First-principles data

Formula; Symmetry; Functional; Formation energy of a 5 nm particle, from slabs that a learned potential relaxed and DFT didn't [eV per atom]
orthorhombic MgRuO₄; Cmmm; r2SCAN, with faces that a learned potential relaxed and DFT didn't; -1.462
rhombohedral MgMnTi₂O₆; R3; r2SCAN+U, with faces that a learned potential relaxed and DFT didn't; -2.930